First-principles data

With MN15-L, we obtain for Sb4SiSe4S4 (space group Imm2) a lowest photon energy hν with α ≥ 10 μm⁻¹ of 1.974 eV, a 589 nm reflectivity of 34.40 %, a refractive index at 589 nm of 3.761, an extinction coefficient at 589 nm of 0.514, a refractive index at 193 nm of 1.383 and an extinction coefficient at 193 nm of 2.014.
With HSE06, we obtain for neutral V(O) (site 4 of 12) in BaPdI4O12 (space group P1) (pure-element reservoirs, 36-atom supercell) a defect formation energy of 1.58 eV.
With LDA, we obtain for a (100)-oriented film of Sr2RhCuO6 (with a thickness of about 10 Å) an electron work function of 5.43 eV.
Calculations on Al(Ge) (site 3 of 3) in Sr2PtCu3Ge4 (space group C222) (on 1 of 12 sublattice sites) with HSEsol yield a density of states within about 0.4 eV of the Fermi energy of 0.325 states/eV per atom.
Calculations on a (100) film of CsAgBr2 (about 10 Å thick, with Au for the outermost Ag) with HSEsol yield a theoretical electronic band gap of 3.48 eV.
Calculations on a (001)-oriented film of Ta4Mo (~8 Å thick ({100} of the parent cubic lattice), outermost Ta replaced by V) with TM yield an electron work function of 3.58 eV.
With LDA, we obtain for Y6ScInN8 (space group P2/m) a theoretical width of the largest electronic gap close to EF of 0.398 eV and a theoretical highest occupied to lowest unoccupied eigenvalue gap of 0.398 eV.
Calculations on H(O) (4-fold site) in orthorhombic lanthanum yttriate (on 1 of 24 sublattice sites) with r2SCAN yield a substitution energy E_sub of 6.22 eV.